Computed values

BaMg4In8 [C2/m, #12], neutral nitrogen at an interstitial site, supercell size: 26 atoms by PBEsol => largest shift of a host atom 0.506 Å